DFT-r2SCAN gives a Zn atom (bonded to 5 O and 1 H; to 4 O without the defect; 2.05 Å from the defect) at an O vacancy holding two H (charge 0; as two H on metals; the missing O was bonded to 2 In and 2 Zn; nearest metals In at 2.0 Å, Zn at 2.0 Å, Zn at 2.2 Å, In at 2.7 Å and Ga at 3.3 Å) in a-InGaZnO4 obtained at a quenching rate of 3 K ps⁻¹ (remark: such values missed their lab check; a learned potential made the glass) a ⁶⁷Zn NMR quadrupolar coupling parameter C_Q of 26.6 MHz and an asymmetry ηQ of the quadrupole coupling tensor of 0.53. RPBE//r2SCAN+rVV10 predicts that the ligand transfer F* + SiCl(CH3)3 → Cl* + SiF(CH3)3, which hands Cl to a top Al atom (originally bonded to 3 O and 3 F) on fluorinated alpha-Al2O3(0001), 15.3 F/nm² (cell area 1.37 nm²) (remark: r2SCAN+rVV10 missed its lab check on barriers; a lower path may exist; a surface atom is also pulled from its site) has an energy barrier from the adsorbed state of 2.59 eV, an apparent activation barrier relative to the separated reactants of 2.76 eV, a reverse activation barrier relative to an intermediate of 2.59 eV and an effective barrier including desorption, defined as the largest rise from any state to a later state of 2.76 eV. DFT-HSE06 predicts that Ag on Mg's site in Mg3CdTe4 in P-43m (an ordered alloy) has a 0–0 transition energy for electron capture starting from charge state 0 of 2.20 eV, a relaxation energy E_rel (electron capture, initial charge 0) of 0.22 eV, an average vibrational quantum for electron capture by a centre of charge 0 of 21 meV, a lower limit of the Huang-Rhys parameter for electron capture at q = 0 of 10.5, a classical energy barrier to non-radiative electron capture by the defect in charge state 0 of 4.54 eV and a photoluminescence peak energy for radiative recombination of a conduction-band electron with the defect in charge state 0 of 1.99 eV. r2SCAN+rVV10 predicts that V_O defect in the interface region of a-ZrO2 on a-Al2O3 (0.6 Å into the amorphous ZrO2 from interface 1, total charge 0, reaction: the O vacancy + H2 → 2 H on its cations) (remark: one path at one site in one model; the H2 is bound to the site; an end point may not be fully relaxed; more than one step, with one saddle converged; not checked against measurements) has a transition-state energy relative to the isolated neutral site and gas-phase H2 of 0.38 eV. DFT-r2SCAN gives Au at the Σ7 (321)[-111] STGB of bcc Mo (Mo substitutional site, 2.0 Å off the boundary plane, 1 solute/0.93 nm²) (remark: this method missed its lab check) an impurity segregation energy with respect to the substitutional position in bulk Mo (negative = attractive) of -0.75 eV. optB88-vdW//rev-vdW-DF2 predicts that the reaction TiCpCl3* → TiCpCl2* + Cl* on Al-terminated γ-TiAl(110) precovered with 6.6 H per nm² (1.37 nm² cell) (remark: the same calculation in rev-vdW-DF2 missed its lab check on clean surfaces' barriers; the layer rearranges into a lower form than its reference; counts from the reactant's rearranged layer; the top may be too high, as its layer is in a higher form than the reactant's) has an intrinsic activation energy of the surface step, from the adsorbed reactant of 0.12 eV. optB86b-vdW on r2SCAN geometries predicts that Cr replacing Nb in niobium subnitride (Nb2N) in P-31m, No. 162 (element-rich limits at μi = μi(pure element) or where a vacancy formation energy reaches zero, other compounds neglected) (remark: not checked against measurements) has a heat of solution of bulk chromium at the Nb-rich limit of 1.51 eV and a heat of solution of bulk chromium at the N-rich limit of -0.07 eV. CCSD(T) with measured sublimation enthalpies and rev-vdW-DF2's formation energy of the solid gives the reaction 9 Cu(P(CH3)3)(acac)(g) + 13 Al(CH3)3(g) → Cu9Al4(s) + 9 Al(acac)(CH3)2(g) + 9 P(CH3)3(g) + 21 CH3(g) (acac: acetylacetonate) an enthalpy of reaction at 298 K of 13.82 eV. binary-encounter-Bethe (BEB) theory on G0W0 levels//ωB97X-D3(BJ) predicts that gaseous Mg(SH)2 (name: bis(sulfanyl)magnesium) (remark: this method missed its lab check) has a peak electron-impact total ionization cross section (TICS) of 11.8 Å². DFT-r2SCAN predicts that polar orthorhombic (Pca21) Hf0.5Zr0.5O2 with Ba on 3.12% of the cation sites and compensating vacancies on 1.56% of the O sites ((111) film at +1% biaxial strain, one quasi-random Zr16Hf15BaO63 cell, uniform polarization reversal with the polar and spacer layers swapping roles) (remark: not checked against measurements) has a reaction energy of polarization switching, E_final − E_initial, without dopant rearrangement of 20.7 meV per formula unit and a ½ΔP on switching, c-axis component of 45.1 μC/cm2. DFT-HSE06 gives Hf0.5Zr0.5O2:(Sc,Cl) in the polar Pca2₁ phase, 6.25% cation-site Sc and 3.12% anion-site Cl (σ = 0, Hf15Zr15Sc2O62Cl2 SQS (one configuration), monodomain, direction 1 = longest axis, direction 3 = +P defined from the fluorite structure) (remark: not checked against measurements) a C11 of 334 GPa, a C22 of 383 GPa, a C33 of 366 GPa, a C23 of 115 GPa, a C13 of 83 GPa and a C12 of 126 GPa. DFT-r2SCAN predicts that H at the Σ5 (310)[001] symmetric tilt grain boundary in bcc W (one solute atom per 0.79 nm²) (remark: only its sign was checked against measurements) has a Rice-Wang change in work of separation per solute atom, solute at its most stable site on either fracture surface (negative if embrittling) of -0.70 eV and a change in work of separation per unit area (solute at its most stable site on either fracture surface) of -0.14 J/m². r2SCAN+rVV10 gives the band of the Si-Cl stretch of Cl bonded to Si (one mode per cell) at the reacting site after the step Si-H* + HfCl4 → Si-Cl* + HfHCl3 on dimerized Si(100) slab (2×1 reconstruction, one terminal H per dimer atom) (simulation cell of 1.2 nm²) (remark: the product may have lower forms) a harmonic frequency ω of 523 1/cm. HSE06 ΔSCF on r2SCAN geometries gives an O atom (neighbours Zn at 1.90 Å (which has 4 O), In at 2.15 Å (5 O), Zn at 2.17 Å (4 O), In at 2.20 Å (5 O); 2.13 Å from the defect) at an O vacancy holding one H (charge +1; as H on metal; the missing O was bonded to 2 In and 2 Zn; nearest metals Zn at 1.5 Å, In at 2.2 Å, In at 2.3 Å, Zn at 2.3 Å and Zn at 3.4 Å) in amorphous indium gallium zinc oxide with an atomic ratio of In:Ga:Zn = 3:1:1 (remark: not checked against measurements; a learned potential made the glass; without the cell's charged background, about 0.2 eV higher per unit of positive charge) an O 1s core-level binding energy shift relative to the O average in the defect-free film of -0.69 eV. RPBE//rev-vdW-DF2 gives the reaction Zr(CH3O)(MeCp)2(CH3)(g) + 2 SiH2Cl2(g) → ZrSi2(s) + MeCpH(g) + cyclo[C(CH2)CHCHCHCH](g) + 1/2 C2H4(g) + HCHO(g) + H2(g) + 4 HCl(g) (MeCpH: 1-methylcyclopentadiene) (remark: this method missed its lab check, putting depositions too far uphill) an electronic reaction energy ΔEr of 6.54 eV, a Gibbs free energy change at 200 °C for gaseous reactants and products each at 1 bar of 2.54 eV, a Gibbs free energy change at 300 °C for gaseous reactants and products each at 1 bar of 1.81 eV and a Gibbs free energy change at 400 °C for gaseous reactants and products each at 1 bar of 1.07 eV. G0W0 from r2SCAN + r2SCAN relaxation energies predicts that Ag on B's site in cubic BAs in F-43m (remark: less sure for a partly filled d or f shell; not converged with the cell's size; not checked against measurements) has a transition level ε(0/1−) measured from the VBM of 0.97 eV. harmonic transition-state theory on RPBE//rev-vdW-DF2 predicts that MoOCl4* dissociation into MoOCl3* and Cl* on Si-terminated Mo3Si(110) with 14.8 preadsorbed H atoms per nm² (A = 1.35 nm²) (remark: the layer rearranges into a higher form than its reference, and a lower one may exist; it may split as it lands; the saddle has no imaginary mode on a rigid slab; may be too fast, as any rise to the separated fragments isn't counted) has a log10(k1/s⁻¹), forward step, T = 200 °C of 11.2, a log10(k1/s⁻¹), forward step, T = 300 °C of 11.5 and a log10(k1/s⁻¹), forward step, T = 400 °C of 11.6. DFT-r2SCAN gives an O atom (bonded to 2 Ga and 1 Zn; 3.00 Å from the defect) (the lower in shift of 2 such) at an O vacancy holding one H (charge +1; as H on metal; the missing O was bonded to 1 In, 2 Ga and 1 Zn; nearest metals Ga at 1.8 Å, In at 2.3 Å, Ga at 2.8 Å, Zn at 2.9 Å and Zn at 3.2 Å) in amorphous indium gallium zinc oxide with an atomic ratio of In:Ga:Zn = 1:4:1 (remark: not checked against measurements; a learned potential made the glass; without the cell's charged background, about 0.2 eV higher per unit of positive charge; with the core hole its sign may differ) an initial-state O 1s core-level shift (CLS) from the mean O binding energy in the defect-free film of -0.18 eV and an initial-state O 1s core-level binding energy shift relative to the same atom in the defect-free structure of 0.22 eV. harmonic transition-state theory on RPBE//rev-vdW-DF2 gives the surface reaction Co(CH2CHCH2)(CO)3(ads) → Co(CH2CHCH)(CO)3(ads) + H(ads) on Co/Si-terminated CoSi(100) with 14.1 Si adatoms per nm² (A = 1.56 nm²) (remark: the surface itself rearranges) a log10 of the fraction of gas-phase collisions with the surface that lead to reaction at 300 °C of -14.9. DFT-HSE06 gives Hf replacing Al next to Hf replacing Al in wurtzite aluminium nitride (charge 0, spin 1, about Cs symmetry, nucleus: Al with 4 N at 1.80 to 1.90 Å, 3.28 Å from the atom with the most spin) (remark: the ground state is unsure) a ²⁷Al nuclear quadrupole coupling constant (NQCC) of 3.48 MHz, an asymmetry of the EFG tensor of 0.40, a ∫(ρ↑ − ρ↓) dV over the atom's Voronoi cell of 0.020 electrons, a s contribution to the site's PAW-sphere spin magnetisation of 0.008 electrons, a site-projected net spin of p character (PAW sphere) of 0.010 electrons and a d-orbital spin population in the atom's PAW sphere of 0.003 electrons. LC-ωPBE-D3(BJ)/SMD//B3LYP-D4 gives scission of the silicon–oxygen bond of Si(OH)3-OC(O)CH3, a cluster model of deposited SiO2, by HF in water (3 additional explicit water molecules, 1 M etchant, associative mechanism) (remark: this method missed its lab check) a Gibbs free energy barrier at 25 °C (largest rise from the reactants or any preceding minimum) of 41.0 kJ mol⁻¹ and a log10 of the pseudo-first-order Eyring rate constant per bond in s⁻¹ at 25 °C and 1 mol/L etchant of 5.6. RPBE//rev-vdW-DF2 gives the elementary step (CH3)2NNH2* → N(CH3)2* + NH2* on Ru(0001) at an F precoverage of 11.8 nm⁻² (A = 1.02 nm²) (remark: the barrier may be too high, as the path starts above the reactants' lowest state; any barrier to entering the layer is left out) an ETS relative to the gas-phase reactant of 1.57 eV. HISS + one-dimensional multiphonon theory with HSE06 coupling gives Pt replacing Sn in rutile tin(IV) oxide in P42/mnm, No. 136 (total spin moment of 1 μB in the +1 charge state and 0 μB in the 0 charge state) (remark: such values missed their lab check badly, and real capture can be far faster) a direct non-radiative multiphonon capture cross-section for holes at 300 K, defect initially in charge state 0 of 6.6e-15 cm². r2SCAN ΔSCF on r2SCAN+rVV10 geometries gives a Cl atom (in Cl3HW; bonded to W; Cl-W 2.27 Å) of the adsorbed product of the step O-WCl4* + AlHMe2 → O-WHCl3* + AlMe2Cl (earlier: WCl5 binds at O-H and loses Cl as HCl) on (101) face of alpha-cristobalite SiO2 carrying 4.9 hydroxyls per square nanometre as single silanols (θ = 0.61 nm⁻²) (remark: its lab check passed, but had no case like this; the product may have lower forms; less sure, as electrons probably drifted into a level that the hole pulls down) a Cl 2p3/2 core-level binding energy (CLBE, from the surface's pre-adsorption vacuum level, aligned to one measured peak) of 204.72 eV. rev-vdW-DF2 predicts that the band of the Si-H stretch of SiH bonded to three Rh (one mode per cell) at the reacting site before the step SiH3* → SiH2* + H* (earlier: SiH4 dissociates at its bond to H) on bare Rh(111) surface (simulation cell of 1.0 nm²) (remark: two H had left the Si atom beforehand, which the equation doesn't show) has a mean length of the bonds involved in the stretch of 1.502 angstrom. DFT-r2SCAN predicts that F replacing O next to a Zr-site vacancy in zircon (ZrSiO4) (energetically preferred configuration in each charge state) (remark: not checked against measurements) has a relaxation volume of the defect with charge -1, electron chemical potential at the VBM of 4.2 Å3, an Ω_rel for q = -1 with EF at the conduction-band minimum of -0.2 Å3, a rate of change of the formation energy with equibiaxial tensile strain in (001), charge -1, Fermi level at the top of the valence band of -11 meV/%, a strain sensitivity of the defect formation energy under [100] uniaxial tensile stress, signed minimum over orientations (q = -1, Fermi level at VBM) of -66 meV/% and a max ∂E_form/∂ε for [100] uniaxial stress, tension positive, maximum taken over orientations, charge state q = -1, εF = VBM of 55 meV/%. optB88-vdW on rev-vdW-DF2 geometries gives an ordered monolayer of the sulfonic acid C4H10O3S (R-SO3H → RSO3* + ½ H2, R = butyl) on pristine Al(111) (remark: this kind of calculation missed its lab check) an energetically most favorable coverage on a per-molecule basis (out of 3.63, 4.15 and 4.84) of 4.15 molecules/nm². RPBE//rev-vdW-DF2 predicts that CHOH on Si-terminated HfSi(210) (b < c < a setting) (remark: the same calculation in rev-vdW-DF2 missed its lab check) has an E_form (ref. CH4(g), H2O(g), H2(g)) of 1.95 eV. RPBE//r2SCAN+rVV10 gives the etch step (*N)2SiF2 + HF(g) → (*N)SiF3 + *NH (HF breaking the Si-N back bond, with a neighbouring group of the surface as the proton's relay; once the site has reacted with 1 HF) on amorphous Si3N4 slab bearing 4.3 NH2 and 4.3 NH per square nanometer of surface (1.16 nm² slab cell, reaction at the Si with starting bonds of 1.59 and 1.60 Å to F and 1.72 and 1.73 Å to N, of which the 1.73 Å one is cleaved) (remark: not checked against measurements; its edge-sharing tetrahedra may be unusually reactive; one patch of a glass that a learned potential made; one site of one small amorphous model; the surface is metastable, as it has a lower form) a product energy relative to the separated reactants of -1.12 eV. r2SCAN with HSE06 band edges gives Na on Mg's site in MgZn7Se8 in F-43m (an ordered alloy, in the growth that favours it most, with chemical potentials relative to the elements of -1.96 eV for Na and -2.9 eV for Mg) (remark: not checked against measurements) a formation energy E_f of the defect with charge +1 for a Fermi level at the top of the valence band of 1.86 eV, a formation energy E_f of the defect with charge 0 for a Fermi level at the top of the valence band of 1.38 eV, a formation energy E_f of the defect with charge -1 for a Fermi level at the top of the valence band of 1.92 eV and a ΔHf (EF = E_VBM + Eg/2) of 0.68 eV. DFT-HSE06 predicts that interstitial Pd diffusion in cubic yttrium sesquioxide in Ia-3, No. 206 (path: the lowest for long-range travel, charge +2) (remark: a change of spin could lower the barrier; the supercell may bias an open shell's anisotropy; not checked against measurements) has a strain derivative of the migration barrier for biaxial strain in the (001) plane (tensile positive), minimum over orientations of -78 meV/%, a biaxial strain sensitivity of the activation energy for migration, (001) plane, tension positive, signed maximum over orientations of 8 meV/%, a smallest signed change in migration barrier per unit tensile strain over all orientations, uniaxial stress along [110] of -82 meV/% and a highest change in migration barrier per unit tensile strain over all orientations, uniaxial stress along [110] of 56 meV/%. DFT-r2SCAN gives Pt on Ga's site in GaAl7N8 in Cm (an ordered alloy) a d_min(Pt–N), q = 0 of 2.11 angstrom, an off-center distance of the Pt dopant, charge state 0 of 0.05 angstrom, a d_min(Pt–N), q = -1 of 2.06 angstrom, an off-center distance of the Pt dopant, charge state -1 of 0.29 angstrom, a d_min(Pt–N), q = -2 of 2.06 angstrom and an off-center distance of the Pt dopant, charge state -2 of 0.50 angstrom.